DFT results

the reaction Mo(cyclo[CCHCHCHCHCH])* → Mo* + cyclo[CCHCHCHCHCH]* on Si-terminated tetragonal MoSi2(112) was studied in r2SCAN+rVV10//rev-vdW-DF2 (remark: this method puts whole depositions too far uphill), where its ΔrE for separately adsorbed species equals 1.67 eV.